Within HSE06 on r2SCAN geometries, an H atom (neighbours Zn at 1.79 Å (which has 4 O), In at 2.06 Å (4 O); nearest O at 2.43 and 2.52 Å) with the most spin in its sphere at interstitial H (charge 0; as H on metal; nearest metals Zn at 1.8 Å, In at 2.1 Å, In at 2.7 Å, Ga at 3.2 Å and In at 3.5 Å) in amorphous InGaZnO4 (cooled at 270 K/ps) (remark: a learned potential made the glass; the structure isn't a minimum in HSE06; this form is never the stable one in HSE06) is found to have a net s spin on the atom (in its PAW sphere) of 0.207 electrons.